Calculated properties

gaseous IrH2(OH)(PF3)3
functional: ωB97X-D3(BJ)
dipole moment: 1.61 D

gaseous trihydrido(trimethylamine)aluminium (AlH3(NMe3)), N atom (bonded to 3 C and Al), isolated molecule
functional: CCSD(T) with a fixed core hole on r2SCAN+rVV10 geometries
remark: its lab check passed, but lacked some of these elements
N 1s chemical shift referenced to the nitrogen atom bonded to 3 H in the free NH3 molecule: 1.08 eV

amorphous In-Ga-Zn oxide (In:Ga:Zn = 3:1:1), O atom (neighbours Ga at 1.88 Å (which has 4 O), Zn at 2.14 Å (4 O), In at 2.14 Å (5 O), In at 2.18 Å (6 O); 2.6 Å from the defect) at an O vacancy (charge 0; the missing O was bonded to 2 In and 2 Zn; nearest metals Zn at 1.4 Å, Zn at 1.5 Å, In at 2.4 Å, In at 2.6 Å and Zn at 3.6 Å), 1 eV broadening, energy scale calibrated to ZnO's measured peak
functional: r2SCAN with a full core hole
remark: such values missed their lab check; a learned potential made the glass
X-ray absorption onset E_onset at the O K edge (0.25 Mb criterion): 532.22 eV
centre of gravity of the oxygen K-edge X-ray absorption spectrum over 528–548 eV: 538.27 eV
O K-edge XAS peak position (1st of 2 peaks): 534.7 eV
E_peak (O K-edge XAS, 2nd of 2 peaks): 538.4 eV

cubic BN, Be_B-Va_N pair, +1 charge state, S = 1/2, near-C3v symmetry
functional: DFT-HSE06
spin population summed over all B atoms: 0.69 electrons
spin population summed over all Be atoms: 0.12 electrons
spin population summed over all N atoms: 0.19 electrons

NbC (Fm-3m), Sb migration by the vacancy mechanism, on Nb's site, paired with a vacancy of Nb
functional: RPBE on r2SCAN geometries
remark: not checked against measurements; the ideal crystal is unstable in this method; activation energies built on it missed their lab check
barrier to long-range 3D migration: 4.60 eV
peak energy of the highest impurity–vacancy exchange step, measured from the most strongly bound impurity–vacancy pair: 2.43 eV

m-HfO2, Ni_i center, total spin moment of 1 μB in the -1 charge state and 0 μB in the -2 charge state
functional: DFT-r2SCAN
remark: one charge is never the lowest (negative U); one vibration describes it poorly; such barriers missed their lab check, and real ones can be far lower
classical electron-capture energy barrier from the crossing of the configuration-coordinate curves, initial charge -1: 0.25 eV

(101) surface of α-cristobalite SiO2 with 4.9 Q³ silanols/nm², band of the antisymmetric deformation of CH3 bonded to N (12 modes per cell) at the reacting site after the step O-SiMe3* + Sn(NMe2)4 → O-Sn(NMe2)3* + SiMe3(NMe2) (earlier: SiMe3(NMe2) binds at O-H and loses NMe2 as HNMe2), 1.6 nm² surface cell
functional: DFT-PBEsol
remark: not checked against measurements; the product may have lower forms; rough, from few k-points
in-plane IR intensity per cell (x + y): 110 km/mol

the reaction Cu(hfac)(cod)* → Cu(cyclo[CCH2CH2CHCHCH2CH2CH])(hfac)* + H* on Al-terminated θ-CuAl2(001) precovered with 3.8 CH3 per nm², 1.83 nm² cell, cod: 1,5-cyclooctadiene, hfac: hexafluoroacetylacetonate
functional: rev-vdW-DF2
remark: this method missed its lab check on clean surfaces' barriers; the surface itself rearranges; the search may have missed a lower arrangement of the layer; the barrier may be too low, as DFT didn't follow the whole path
apparent activation energy relative to the gas-phase reactant: -2.03 eV